Computed values

formula	method	remark	migration barrier of the pair of substitutional Nb and a vacancy on Ru sites (along [1-100]) [eV]	migration barrier of the pair of substitutional Nb and a vacancy on Ru sites (along [11-2-3]) [eV]
boundary diffusion of Nb in hcp Ru along the (11-22)[1-100] symmetric tilt boundary	RPBE	the same calculation in r2SCAN missed its lab check	2.05	1.53